First-principles data

Nb₃Mn₈Ir in P3m1, neutral vacant Nb site (next to 1 Ir, 12 Mn and 3 Nb), vs. pure elements, 36 atoms/cell | GGA-PBEsol | defect formation energy 3.82 eV
Mg₂PdAu₄Zn in P4/mmm, neutral Pd on the Au site, vs. pure elements, 32 atoms/cell | GGA-PBEsol (remark: doubtful) | defect formation energy -0.30 eV
Ti₂Si₂MoC₅ in R3m, neutral Ti on the Si site (site 2 of 2), vs. pure elements, 40 atoms/cell | SevenNet-0 (machine-learned potential) | defect formation energy -0.35 eV
Pt₂NiCu₅ in Pbam, neutral Cu on the Ni site, vs. pure elements, 32 atoms/cell | SOGGA (remark: doubtful: it includes the strain energy of another functional's geometry) | defect formation energy -0.24 eV